Computed values

the transition state in the aqueous cleavage of the In-N bond of [In(OH)3-NH2]⁻ (a cluster model of InN in an alkali) by OH⁻, 3 further explicit waters, etchant at 1 mol/L, hydrolysis; at this point: In-N breaks by ωB97M-V/SMD//B3LYP-D4 (remark: continuum solvation is poor at so high a charge) => Wiberg index of the scissile In–N bond to the leaving group 0.07, charge of the central In in Knizia's intrinsic atomic orbital scheme 1.48 e, intrinsic atomic orbital (IAO) charge of the departing nitrogen -0.85 e
second transition state for In–N bond cleavage in In(OH)2(H2O)-NH2 (InN cluster model) by H3PO4 in aqueous solution, 3 further explicit waters, etchant at 1 mol/L, a path on which the metal first binds the new group; at this point: In-N breaks by ωB97M-V/SMD//B3LYP-D4 => Wiberg index of the scissile In–N bond to the leaving group 0.10, charge of the central In in Knizia's intrinsic atomic orbital scheme 1.60 e, intrinsic atomic orbital (IAO) charge of the departing nitrogen -0.84 e
second transition state for In–N bond cleavage in In(OH)F(H2O)-NHIn(OH)2(H2O) (InN cluster model) by HCl in aqueous solution, 3 further explicit waters, etchant at 1 mol/L, its parts already together, a path on which the metal first binds the new group; at this point: In-N breaks by ωB97M-V/SMD//B3LYP-D4 => Wiberg index of the scissile In–N bond to the leaving group 0.09, charge of the central In in Knizia's intrinsic atomic orbital scheme 1.49 e, intrinsic atomic orbital (IAO) charge of the departing nitrogen -1.02 e
the transition state in the aqueous cleavage of the In-N bond of In(OH)F(H2O)-NHIn(OH)2(H2O) (a cluster model of InN) by acid hydrolysis with H3O⁺, 3 further explicit waters, etchant at 1 mol/L, hydrolysis; at this point: In-N breaks and 2 H transfers by ωB97M-V/SMD//B3LYP-D4 => Wiberg index of the scissile In–N bond to the leaving group 0.10, charge of the central In in Knizia's intrinsic atomic orbital scheme 1.64 e, intrinsic atomic orbital (IAO) charge of the departing nitrogen -1.01 e
second transition state in the aqueous cleavage of the In-N bond of [In(OH)3-NH2]⁻ (a cluster model of InN in an alkali) by HF, 3 further explicit waters, etchant at 1 mol/L, a path on which the metal first binds the new group; at this point: In-N breaks by ωB97M-V/SMD//B3LYP-D4 => Wiberg index of the scissile In–N bond to the leaving group 0.07, charge of the central In in Knizia's intrinsic atomic orbital scheme 1.60 e, intrinsic atomic orbital (IAO) charge of the departing nitrogen -0.84 e
aqueous In–N cleavage intermediate of In(OH)2(H2O)-NHIn(OH)2(H2O) (cluster model for InN) with HF as the attacking reagent, 3 further explicit waters, etchant at 1 mol/L, a path on which the metal first binds the new group; at this point: with the bond whole and a new group other than water on the metal by ωB97M-V/SMD//B3LYP-D4 => Wiberg index of the scissile In–N bond to the leaving group 0.44, charge of the central In in Knizia's intrinsic atomic orbital scheme 1.57 e, intrinsic atomic orbital (IAO) charge of the departing nitrogen -1.00 e, In-F Wiberg bond order (new bond) 0.41
first transition state (TS1) along the pathway by which H3PO4 breaks the In–N bond of In(OH)2(H2O)-NHIn(OH)2(H2O) (a cluster representing InN) in water, 3 further explicit waters, etchant at 1 mol/L, a path on which the metal first binds the new group; at this point: In-O forms by ωB97M-V/SMD//B3LYP-D4 => Wiberg index of the scissile In–N bond to the leaving group 0.51, charge of the central In in Knizia's intrinsic atomic orbital scheme 1.62 e, intrinsic atomic orbital (IAO) charge of the departing nitrogen -1.00 e, Wiberg index of the developing In···O bond 0.07
first transition state (TS1) along the pathway by which HBr breaks the In–N bond of In(OH)2(H2O)-NH2 (a cluster representing InN) in water, 3 further explicit waters, etchant at 1 mol/L, its parts already together, a path on which the metal first binds the new group; at this point: In-Br forms by ωB97M-V/SMD//B3LYP-D4 => Wiberg index of the scissile In–N bond to the leaving group 0.38, charge of the central In in Knizia's intrinsic atomic orbital scheme 1.54 e, intrinsic atomic orbital (IAO) charge of the departing nitrogen -0.81 e, Wiberg index of the developing In···Br bond 0.22
the second transition state in the aqueous cleavage of the In-N bond of In(OH)2(H2O)-NH2 (a cluster model of InN) by HCl, 3 further explicit waters, etchant at 1 mol/L, its parts already together, a path on which the metal first binds the new group; at this point: In-N breaks by ωB97M-V/SMD//B3LYP-D4 => Wiberg index of the scissile In–N bond to the leaving group 0.11, charge of the central In in Knizia's intrinsic atomic orbital scheme 1.48 e, intrinsic atomic orbital (IAO) charge of the departing nitrogen -0.84 e
second transition state for In–N bond cleavage in In(OH)2(H2O)-NH2 (InN cluster model) by HBr in aqueous solution, 3 further explicit waters, etchant at 1 mol/L, its parts already together, a path on which the metal first binds the new group; at this point: In-N breaks by ωB97M-V/SMD//B3LYP-D4 => Wiberg index of the scissile In–N bond to the leaving group 0.08, charge of the central In in Knizia's intrinsic atomic orbital scheme 1.39 e, intrinsic atomic orbital (IAO) charge of the departing nitrogen -0.84 e
first transition state for In-N bond cleavage by HF with H3O⁺ in the InN cluster model In(OH)F(H2O)-NHIn(OH)2(H2O) in water, 3 further explicit waters, etchant at 1 mol/L, its parts already together, a path on which the metal first binds the new group; at this point: In-F forms by ωB97M-V/SMD//B3LYP-D4 => Wiberg index of the scissile In–N bond to the leaving group 0.51, charge of the central In in Knizia's intrinsic atomic orbital scheme 1.65 e, intrinsic atomic orbital (IAO) charge of the departing nitrogen -1.00 e, Wiberg index of the developing In···F bond 0.08
second intermediate along the reaction coordinate for In–N cleavage by HF2⁻ in water (InN modeled as an In(OH)2(H2O)-NHIn(OH)2(H2O) cluster), 3 further explicit waters, etchant at 1 mol/L, a path on which the metal first binds the new group; at this point: with the bond whole and a new group other than water on the metal by ωB97M-V/SMD//B3LYP-D4 => Wiberg index of the scissile In–N bond to the leaving group 0.43, charge of the central In in Knizia's intrinsic atomic orbital scheme 1.56 e, intrinsic atomic orbital (IAO) charge of the departing nitrogen -1.00 e